Calculated properties

- bismuth-V: r2SCAN+D3(BJ) (remark: doubtful: it includes the strain energy of another functional's geometry) energy relative to the Pmma structure 133.1 meV/atom
- LaHfNO$_2$ (space group I2$_1$2$_1$2$_1$, No. 24): DFT-r2SCAN energy relative to the Pmma structure -115.0 meV/atom
- rock-salt silicon carbide (space group Fm$\bar{3}$m, No. 225): GFN1-xTB (tight binding) energy relative to the Pmma structure 262.6 meV/atom